formula & space group & case & functional & E$_{f}$ [eV per atom] \\
\hline
tetragonal Cu$_{3}$Be$_{2}$O$_{5}$ & P4$_{2}$/mmc & - & r²SCAN+U & -1.68 \\
CrNb2N3 & P-62m & - & r2SCAN & -1.10 \\
monoclinic La$_{2}$Sn$_{2}$O$_{5}$ & P2$_{1}$/m & - & r²SCAN+rVV10 & -2.67 \\
triclinic Cu$_{3}$GeO$_{5}$ & P-1 & - & r2SCAN & -1.07 \\
Y4CoSi2 & P-6 & - & r2SCAN & -0.59 \\
hexagonal CmCoGa & P-62m & - & r2SCAN & -0.30 \\
orthorhombic Ca$_{3}$TiO$_{5}$ & Pnma & - & r2SCAN & -3.31 \\
monoclinic PdScAlTe$_{5}$ & C2/m & spin-paired calculation & r²SCAN+rVV10 & -0.67 \\